bare monoclinic HfO2(-111), C atom (in C2H5; bonded to 2 H and C, and to Hf of the surface) of the adsorbed product of the step GaEt3 → GaEt2* + Et*, coverage 0.76 per nm²; HSE06 ΔSCF on r2SCAN+rVV10 geometries (remark: its lab check passed, but had no case like this; the product may have lower forms); C 1s core ionization energy (relative to the vacuum level of the surface with no adsorbate, calibrated using one experimental peak) 287.54 eV
Zn(C2H5)2* to Zn(C2H5)* + C2H5* conversion on an acac-precovered Mo(110) surface (2.3 acac per nm²), 1.75 nm² cell, acac: acetylacetonate; RPBE//rev-vdW-DF2 (remark: it may split as it lands; the layer has a lower arrangement that the search missed; the reactant is unbound in this method, so this means little); reaction barrier measured from the adsorbed reactant 0.07 eV
reaction Sc(CH3C(O)CHC(CH2)O)(acac)* → Sc(acac)* + CH3C(O)CHC(CH2)O* on Sc/Si-terminated ScSi(010) (axes c < a < b), acac: acetylacetonate; optB88-vdW//rev-vdW-DF2 (remark: the same calculation in rev-vdW-DF2 missed its lab check; only an estimate, as no saddle converged); reaction barrier measured from the adsorbed reactant 2.20 eV
Cl-covered GaN(0001) having three Cl atoms for each four uppermost Ga, etch step *GaCl2 + *N + HF(g) + H2O(g) → *GaCl2-F + *N-H + H2O(g), where F is shared with Ga (HF splitting its H-F bond over GaCl2 and N, with H2O as the proton's relay), surface area of 1.05 nm² per cell; rev-vdW-DF2//r2SCAN+rVV10 (remark: not checked against measurements; a higher saddle may lie on the way; other bonds change too; the polar slab has an unscreened field; the saddle covers only a later part of the step); barrier height measured from the adsorbed state 2.38 eV; ΔETS (relative to the separated reactants) 1.13 eV
In2O3 in the amorphous state, O atom (bonded to 4 In; 3.92 Å from the defect) at an O vacancy holding two H (charge +2; as one H on metal and a hydroxyl; the missing O was bonded to 4 In; nearest metals In at 2.1 Å, In at 2.1 Å, In at 2.4 Å, In at 2.6 Å and In at 3.5 Å); HSE06 on r2SCAN geometries (remark: such values missed their lab check; a learned potential made the glass); C_Q (e²qQ/h) of ¹⁷O -1.85 MHz
carbon (#227), substitutional Ge paired with a monovacancy, charge +1, spin 1/2, about C2h symmetry, nucleus: C with 4 C at 1.53 to 1.56 Å, 1.53 Å from the atom with the most spin, mean of 2 alike; HSE; A_iso(¹³C) -8.07 MHz; ¹³C anisotropic hyperfine parameter b (A∥ = a + 2b) 0.78 MHz; spin density integrated over the atom's Voronoi cell -0.001 electrons; spin-up minus spin-down s occupation in the atom's PAW sphere -0.001 electrons; l = 1 component of the spin population in the atom's PAW sphere -0.003 electrons
α-cristobalite SiO2(101) surface with 4.9 single silanol groups/nm², reaction O-H* + GeCl4 + MeNH2 → O-GeCl3* + MeNH2·HCl (first ligand exchange), in-plane supercell area of 1.63 nm²; transition-state theory on HSE06-D3(BJ)//r2SCAN+rVV10 (remark: r2SCAN+rVV10 missed its lab check on barriers; the products lie above the transition state); common logarithm of the rate coefficient in s⁻¹ for reaction from the adsorbed state at T = 100 °C 6.3; common logarithm of the rate coefficient in s⁻¹ for reaction from the adsorbed state at T = 200 °C 7.4; common logarithm of the rate coefficient in s⁻¹ for reaction from the adsorbed state at T = 300 °C 8.1; common logarithm of the rate coefficient in s⁻¹ for reaction from the adsorbed state at T = 400 °C 8.6
bare (100) face of TiN, C atom (in C2H6N; bonded to 3 H and N; one of 2 alike) of the adsorbed product of the step W(NtBu)2(NMe2)2 → W(NtBu)2(NMe2)* + NMe2*, adsorbed at an areal density of 0.86/nm²; PBEsol ΔSCF on r2SCAN+rVV10 geometries (remark: its lab check passed, but had no case like this; the product may have lower forms; the hole is probably overscreened in this small cell); C 1s core-level binding energy (CLBE, Fermi-level reference, aligned to one measured peak) 285.75 eV
Ni(CH2CHCH2)2* → Ni(CH2CHCH2)(CH2CCH2)* + H* on the Ni-terminated (100) surface of δ-Ni2Si (b < a < c setting) with 2.9 N(CH3)2/nm² preadsorbed, in-plane cell area 1.05 nm²; r2SCAN+rVV10//rev-vdW-DF2 (remark: the same calculation in rev-vdW-DF2 missed its lab check on clean surfaces' barriers; the layer rearranges into a higher form than its reference, and a lower one may exist); TS energy vs. gas-phase reactant -1.02 eV
amorphous oxide with a metal composition of In:Ga:Zn = 2:1:3, In atom (bonded to 5 O and 1 H; to 6 O without the defect; 2.31 Å from the defect) at an O vacancy holding one H (charge +1; as H on metal; the missing O was bonded to 3 In and 1 Zn; nearest metals In at 2.0 Å, Zn at 2.3 Å, In at 2.4 Å, In at 2.5 Å and Zn at 2.8 Å); LAK on r2SCAN geometries (remark: such values missed their lab check, which had only other elements; a learned potential made the glass); C_Q(¹¹⁵In) 175 MHz
tetragonal SrTiO3(001) (TiO2 termination), clean at the outset, carrying 2.5 adsorbed HBr per nm², surface area of 1.21 nm² per cell; r2SCAN+rVV10 (remark: a rebuilt layer, which a real surface needn't reach; from a provisional projection); mean ICOHP for H-O pairs where the added H binds to 1 O -9.00 eV; ICOBI_avg (H–O) for added H with 1 H–O bonds 0.74
reaction Ru(PhEt)(chd)* → Ru(chd)* + PhEt* on Ru(0001) precovered with 3.8 NH per nm², 1.59 nm² cell, PhEt: ethylbenzene, chd: 1,3-cyclohexadiene; optB88-vdW//rev-vdW-DF2 (remark: the same calculation in rev-vdW-DF2 missed its lab check on clean surfaces' barriers; any barrier to entering the layer is left out); TS energy vs. gas-phase reactant -0.11 eV
Al_Si near the SiO2/Al0.25Ga0.75N polar-face interfaces, 2.4 Å into amorphous SiO2 from interface 1 (metal-polar Al0.25Ga0.75N(0001)/SiO2), site bonded to 4 O; HSE (remark: one site in one model); total spin moment in charge state +1 0.00 Bohr magnetons; d_min of the Al atom (bond to O, q = +1) 1.670 Å; IAO-based partial atomic charge on Al at total charge +1 1.43 e
GaAlSb2 (#115), Cr-on-Al substitution, atomically ordered alloy; r2SCAN+rVV10 with HSE06 band edges (remark: this method missed its lab check on levels); ZPL (h⁺ capture at q = -1) 0.60 eV; lattice relaxation energy for hole capture by the -1 charge state 0.08 eV; FWHM at 300 K of the luminescence from hole capture by a centre of charge -1 0.15 eV
oxygen interstitial near the heterointerface of an amorphous ZrO2 film on amorphous Al2O3, 4.3 Å past interface 1 into the amorphous ZrO2, for q = +2 bound to 1 O + 2 Zr, for q = -2 bound to 3 Zr; HSE (remark: one site in one model; a metastable level; this method missed its lab check); Et − Ev (0/-1), a-ZrO2 2.62 eV; E_CBM(a-ZrO2) − ε(0/-1) 2.45 eV; Et − Ev (0/-1), a-Al2O3 2.65 eV; E_CBM(a-Al2O3) − ε(0/-1) 2.79 eV
amorphous oxide with a metal composition of In:Ga:Zn = 1:3:6, Ga atom (bonded to 4 O and 1 H; to 4 O without the defect; 1.96 Å from the defect) at interstitial H (charge -1; as H on metal; nearest metals Ga at 1.6 Å, Ga at 2.0 Å, Ga at 2.9 Å, In at 3.0 Å and Zn at 3.3 Å); LAK on r2SCAN geometries (remark: such values missed their lab check; a learned potential made the glass; usually not the lowest form at this charge); ⁷¹Ga C_Q -15.4 MHz